DFT-PBEsol gives a neutral nitrogen-site vacancy (site 1 of 3) in AlB3N3As [No. 6] (32 atoms per supercell, pure elements as reference) an energy of formation of 2.99 eV.
DFT-PBEsol gives a (100)-oriented surface of HfMn2P2 [No. 139] (t_film = 5.7 Å) a net magnetic moment μ of 0.38 μ_B/atom.
DFT-PBEsol gives the (010) surface of Au4ZnGe [Fddd] (8.9 Å film) a surface energy per unit area of 0.98 J m-2.
r2SCAN+D3(BJ)-ATM predicts that K2ThAu2Te4 [C2/m] has a calculated max. energy gap near E_F of 1.099 eV and a calculated energy of the lowest unoccupied state relative to the highest occupied state of 1.099 eV.
DFT (LDA) predicts that lanthanum at the barium position in BaPtCu [No. 187] (substitution level 1/8) has a DOS within ~0.4 eV of E_F of 0.435 states/eV per atom.
DFT-PBEsol gives CeAl [Cmcm] a calculated band gap of 0.00 eV.
PBEsol+DMFT predicts that cobalt at the titanium position in L12 TiPd3 (substitution level 1/8) has a largest lasting magnetic moment of any d shell in the paramagnetic regime of 1.938 μB and a largest instantaneous d-electron local moment of 1.996 μB.
DFT (LDA) predicts that PtNi4 [No. 87] has a DOS within ~0.2 eV of E_F of 1.619 states/eV per atom, a spin polarisation near the Fermi level of -69.19 % and a maximum site-projected spin moment of 0.611 μB.
HISS predicts that oxygen at the nitrogen position in Sr3IrN3 [No. 176] (substitution level 1/12) (remark: doubtful: the cell isn't fully relaxed) has a DOS within ~0.4 eV of E_F of 0.142 states/eV per atom.
DFT-r2SCAN gives the (010) surface of Ba2AgIn2 [C2/m] (7.8 Å film) a calculated band gap of 0.00 eV.
DFT-PBEsol gives a (110)-oriented surface of TaPt [No. 129] (t_film = 14.2 Å) a workfunction of 4.85 eV.
PET-OMat-S (machine-learned potential) predicts that Be2ZnCd2SSe4 [No. 8] has an atomic volume of 22.4 A^3/atom.
HISS predicts that Zr substituting for W (site 1 of 3) in TaNbW4Mo2 [P-4m2] (6.25% Zr) has a DOS within ~0.4 eV of E_F of 0.381 states/eV per atom.
DFT-HSE06 gives a (110)-oriented surface of MgYCu2 [No. 225] (t_film = 11.6 Å) a workfunction of 3.07 eV.
HISS gives neutral interstitial nitrogen in HfNb2VN4 [No. 156] (32-atom simulation cell) a DOS within ~0.4 eV of E_F of 0.235 states/eV per atom.
DFT-PBEsol predicts that yttrium at the strontium position in double perovskite Sr2GdNbO6 (doped with 25% yttrium) (remark: doubtful) has a total spin moment m_s of the cell of 13.77 μB and a maximum site-projected spin moment of 6.806 μB.